6-fold site of α-AlF3(01-12), ligand transfer F* + GaCl3 → Cl* + GaFCl2, which hands Cl to a top Al atom (originally bonded to 6 F), 1.92 nm² slab cell / r2SCAN+rVV10 / net Bader charge on the reacting Al atom at the saddle point 2.64 e / net Bader charge on the reacting F atom at the saddle point -0.72 e / net Bader charge on the reacting Ga atom at the saddle point 1.87 e / net Bader charge on the reacting Cl atom at the saddle point -0.77 e